Computed values

Within DSH, molybdenum hexafluoride (P-31m, trigonal) is found to have a computed band gap Eg of 9.42 eV.

Ag2ClI (P3m1) (+1.5% uniaxial strain along [11-20], other dimensions held) was studied in PBEsol, where its strain energy Es equals 0.774 meV per atom and its σ (uniaxial, tension positive) equals 0.613 GPa.

Within PBEsol, MnFe3 (P4/mmm, tetragonal) is found to have a ρ of 8.593 g cm⁻³, a mean nearest-neighbour (NN) spacing of 2.406 Å, an a of 2.766 Å, a lattice parameter c of 5.618 Å and a shortest distance between iron and a neighbouring atom of 2.403 Å.

Within r2SCAN, La5Nb2O12 (C2/m, monoclinic) (+0.75% uniaxial strain along [100]) is found to have a maximum distance from La to its first-shell neighbors of 2.565 Å and a mean strain normal to the load axis of -0.238 %.

Within HSE06, NaAg2AlCl6 (R3, rhombohedral) is found to have a computed smallest valence-to-conduction band gap at the same k-point of 4.308 eV.

Within HSE06+D3(BJ), Te2SbAsCl2 (Cm) is found to have a lowest ω_opt(Γ) (< 0 if imaginary) of 26.19 cm-1.

Within r2SCAN, ZrRuCoGa (P-42m) (remark: doubtful) is found to have a magnetic moment per atom of 0.02 μB/atom.

Within PBEsol+DMFT, La2TiZnAs2O2 (P-4m2, tetragonal) is found to have a largest paramagnetic-state d-shell local moment at long times of 0.477 Bohr magnetons, a largest instantaneous d-shell magnetic moment of 1.696 Bohr magnetons and an effective mass enhancement of 1.339.

Ba2La2CuAgO8 (Amm2) was studied in PBEsol+DMFT, where its largest paramagnetic-state d-shell local moment at long times equals 0.008 Bohr magnetons and its largest instantaneous d-shell magnetic moment equals 0.420 Bohr magnetons.

CuSnO2 (C2/m) was studied in HSE12, where its maximum local spin moment equals 0.742 Bohr magnetons.

W3Se2Te4 (P3m1, trigonal) (+0.8% uniaxial strain along [1-100]) was studied in rev-vdW-DF2, where its computed smallest valence-to-conduction band gap at the same k-point equals 0.433 eV.

Within r2SCAN, Zr4MoN4 (I4/m) is found to have a volume per atom of 12.8 Å^3/atom.